DFT results

| crystal | space group | case | functional | remark | result |
|---|---|---|---|---|---|
| ZnNi3 | I4/mmm | on the lattice of NbNi3 | TM | - | density of electronic states g(E) within roughly 0.2 eV on either side of the Fermi level 1.103 states/eV per atom; average Fermi velocity 2.277 10⁵ m/s; spin polarization near E_F -64.28 %; maximum site-projected spin moment 0.601 Bohr magnetons |
| Y4Co3Zn | Pmm2 | +0.5% biaxial strain in the (010) plane | r²SCAN | doubtful: it relaxed to a cell whose proportions differ from the given one's by over 8% | magnetization M 0.22 μB per atom |
| Ga2AlB2As5 | Cm | - | AK13 | - | direction-averaged hole mass m_h (harmonic mean) 0.245 m0 |
| Sr2CdSb2 | Cmc21 | - | HSE06 | - | calculated electronic band gap 1.13 eV |
| WMo8 | I4/mmm | - | HISS | - | density of electronic states g(E) within roughly 0.2 eV on either side of the Fermi level 0.378 states/eV per atom |
| Sb6TeSe3 | Pm | +3.6% biaxial strain in the (100) plane, other dimensions held | SOGGA | - | density of electronic states g(E) within roughly 0.2 eV on either side of the Fermi level 0.414 states/eV per atom; ΔE vs. the undeformed cell 20.11 meV per atom; mean in-plane stress σ_∥ (positive = tensile) 3.070 GPa |
| Mn4Fe2PbGa | P-4m2 | - | PBEsol | not the ground state; doubtful: the cells may be in different spin or electronic states, so their differences needn't come from the stated change | formation energy 0.23 eV atom⁻¹ |
| Sc6O | P-31m | -3.6% biaxial strain in the (0001) plane, other dimensions held | r²SCAN+rVV10 | - | density of electronic states g(E) within roughly 0.2 eV on either side of the Fermi level 1.396 states/eV per atom |
| Cu3W13 | Amm2 | - | HSE06 | - | density of electronic states g(E) within roughly 0.4 eV on either side of the Fermi level 0.498 states/eV per atom |
| BiCrBr6 | C2 | - | r²SCAN+rVV10 | - | formation energy -1.16 eV atom⁻¹ |
| Cu2CdSiSe2Te2 | C2 | -3% uniaxial strain along [001], other dimensions held | PBEsol | - | direction-averaged hole mass m_h (harmonic mean) 0.160 m0; ΔE vs. the undeformed cell 6.137 meV per atom; uniaxial stress (tension positive) -2.612 GPa |
| Ga4TeS3 | Pm | +2.25% shear strain between [100] and [010] | LC-ωPBE | - | calculated minimum direct band gap 6.676 eV |
| Ta3Nb2C5 | Immm | +2.25% biaxial strain in the (010) plane, other dimensions held | optB88-vdW | - | density of electronic states g(E) within roughly 0.2 eV on either side of the Fermi level 0.362 states/eV per atom |
| Hf4Mo3 | C2/m | - | r²SCAN | - | mean bond length between the Hf site and its 14 nearest neighbours 3.102 angstrom |
| hexagonal diamond silicon | P63/mmc | +0.75% shear strain between [11-20] and [0001] | Stillinger-Weber (force field) | - | ΔE vs. the undeformed cell 0.154 meV per atom; shear stress 0.329 GPa |
| KAgO2 | Pmmm | - | PBEsol | - | formation energy -0.75 eV atom⁻¹ |
| VWTi2C4 | R-3m | - | PBEsol | - | formation energy -0.62 eV atom⁻¹ |
| Hf2NbTe6 | C2/m | - | rev-vdW-DF2 | - | formation energy -0.65 eV atom⁻¹ |
| Nb4W5 | P-3m1 | - | r²SCAN | - | volume 16.7 Å³/atom |
| C14H8Se2 | Pbca | at 4 GPa | LDA | - | average electron effective mass 1.47 m0 |
| LuMn2Sn2 | I4/mmm | -3% biaxial strain in the (100) plane | PBEsol | not the ground state | cell parameter along the c axis 11.30 angstrom; calculated density 8.765 g/cm3; mean NN distance 2.699 angstrom; minimum first-shell coordination distance d_min of Sn 2.559 angstrom; maximum first-shell bond length around tin 2.702 angstrom; relative change in the (100) interplanar spacing 4.255 % |
| Na2MgH4 | I4/mmm | - | r²SCAN | - | bulk modulus B_0 33 GPa |
| ScBiTe | P4/nmm | - | HISS | - | calculated electronic band gap 0.00 eV |
| Mn2Fe2Pt4Ni5 | Cm | - | r²SCAN | - | magnetization M 1.46 μB per atom |